Simulation summary

Compound; Symmetry; Case; Functional; Remark; Result
AgAuPd₂Sn₄; No. 164; +1.5% strain along the [0001] axis, no transverse cell relaxation; DFT (r2SCAN); -; "N(E) within ~0.2 eV of E_F 0.349 states/eV per atom; stress along the uniaxial loading direction (positive for tension) 1.972 GPa"
LaZnGa3; I-4m2; -; DFT-PBEsol; -; N(E) within ~0.2 eV of E_F 0.288 states/eV per atom
tin ditelluride; No. 186; (0001) in-plane biaxial strain of -3%, no out-of-plane cell relaxation; hybrid DFT (HSE06); doubtful; N(E) within ~0.2 eV of E_F 0.242 states/eV per atom
Cu₄In₂Sn; No. 166; -; DFT-PBEsol; -; N(E) within ~0.2 eV of E_F 0.328 states/eV per atom
AgInPb5; P4/mmm; -; DFT (r2SCAN); -; N(E) within ~0.2 eV of E_F 0.491 states/eV per atom
Ge₂RuTi₂; No. 127; -; HSE12; -; N(E) within ~0.2 eV of E_F 0.279 states/eV per atom
Cu₃Pt₂Rh₂; No. 12; -; DFT-PBEsol; -; "N(E) within ~0.2 eV of E_F 1.054 states/eV per atom; polycrystalline shear modulus in the Voigt-Reuss-Hill approximation 83.28 GPa; E_VRH 222.7 GPa; Poisson's ratio (Hill) 0.337; polycrystalline longitudinal sound velocity 4.894 km s⁻¹; shear sound speed (polycrystalline) 2.426 km s⁻¹"
AlTa₂W₅; No. 6; -; hybrid DFT (HSE06); -; N(E) within ~0.2 eV of E_F 0.447 states/eV per atom
VCo6Ge; P4/mmm; -1% biaxial strain in the (001) plane; DFT-PBEsol; -; "N(E) within ~0.2 eV of E_F 1.209 states/eV per atom; electron spin polarization in an energy window around E_F -48.74 %; maximum spin magnetic moment on a single atom 1.419 Bohr magnetons; strain energy E_s 1.472 meV atom⁻¹; half-trace of the in-plane stress tensor (compression negative) -2.224 GPa"
SnTi₃; No. 221; (110) in-plane biaxial strain of +2.4%, no out-of-plane cell relaxation; hybrid DFT (HSE06); -; "N(E) within ~0.2 eV of E_F 0.871 states/eV per atom; mean carrier speed at the Fermi energy 2.268 10⁵ m/s; strain energy E_s 18.73 meV atom⁻¹; half-trace of the in-plane stress tensor (compression negative) 6.523 GPa"
Co₅FeGa₂; No. 139; -; DFT (r2SCAN); -; "N(E) within ~0.2 eV of E_F 0.437 states/eV per atom; electron spin polarization in an energy window around E_F -27.97 %; maximum spin magnetic moment on a single atom 3.035 Bohr magnetons"
AlCu₂Rh₂Ti₃; No. 25; (001) in-plane biaxial strain of +2.4%, no out-of-plane cell relaxation; LAK; -; N(E) within ~0.2 eV of E_F 0.827 states/eV per atom
CrCo4Ga3; P4/mmm; at 4 GPa; DFT (r2SCAN); -; "N(E) within ~0.2 eV of E_F 0.401 states/eV per atom; electron spin polarization in an energy window around E_F 55.43 %; maximum spin magnetic moment on a single atom 1.765 Bohr magnetons; orbital contribution to the magnetic moment of the most magnetic element -0.004 Bohr magnetons"
HfTaW₂; No. 225; -; DFT (r2SCAN); -; "N(E) within ~0.2 eV of E_F 1.071 states/eV per atom; mean carrier speed at the Fermi energy 5.927 10⁵ m/s; polycrystalline shear modulus in the Voigt-Reuss-Hill approximation 70.04 GPa; E_VRH 190.0 GPa; elastic constant C11 309.5 GPa; elastic constant C12 175.8 GPa"
CoIr₂Ta; No. 38; using the MoIr₂Co cell parameters; DFT (LDA); -; N(E) within ~0.2 eV of E_F 0.586 states/eV per atom
Ge₂HfNb₃Si₂; No. 6; -; DFT (r2SCAN); -; N(E) within ~0.2 eV of E_F 0.524 states/eV per atom